Simulation summary

With r2SCAN-L, we obtain for a nanosheet of Sn2SeTe (both in-plane lattice constants changed by +1.2%) an electron affinity of 3.42 eV.

Calculations on a sheet of GeBiSbTe4 (+1.2% biaxial strain in its plane) with DFT (r2SCAN) (remark: doubtful) yield an electron affinity of 4.99 eV.

With DFT (r2SCAN), we obtain for a nanosheet of W2MoS6 an electron affinity of 4.22 eV.

Calculations on a nanosheet of SnMoS4 with hybrid DFT (HSE06) yield an electron affinity of 5.84 eV.

Calculations on a sheet of BiSbSeTe2 with vdW-DF2 (remark: doubtful) yield an electron affinity of 5.52 eV.

Calculations on a nanosheet of InSiTe3 with DFT (LDA) yield an electron affinity of 4.52 eV.

With DFT-PBEsol, we obtain for a nanosheet of SnGeS4 (same cell size and shape as SnGeSe4) an electron affinity of 5.80 eV.

Calculations on a sheet of WS2 (+1% biaxial strain in its plane) with WC yield an electron affinity of 3.90 eV.